TiRu4Al3 in P4/mmm by MACE-MPA-0 (machine-learned potential) → energy per atom referenced to the I4/mmm atomic arrangement 24.67 meV/atom
AlB6N7 in R3, #146 by GFN1-xTB (tight binding) (remark: doubtful) → effective mass of electrons 2.31 m_0
HfS6VZr in R3, #146 by r²SCAN+D3(BJ) → volume 21 Å³/atom
LaNi2Ga in P63/mmc by PET-OMat-S (machine-learned potential) → volume 18 Å³/atom
Co2Nb2TiW in I4mm, #107, +3% biaxial strain in the (001) plane, other dimensions held by HISS → density of states within about 0.4 eV of the Fermi energy 0.600 states/eV per atom, E_strained − E_unstrained 42.78 meV/atom, mean in-plane stress σ∥ (positive = tensile) 14.65 GPa
Fe2Ni9Pd in P4/mmm, #123 by EAM (force field) (remark: without LO-TO splitting) → top zone-centre optical mode 305 cm-1
Co5Fe2Pd in R3m, #160 by SevenNet-l3i5 (machine-learned potential) → formation energy per atom 0.1 eV/atom
C4Ge3Si in P-6m2, #187, +2% uniaxial strain along [11-20] by r²SCAN+rVV10 → average lateral strain -0.406 %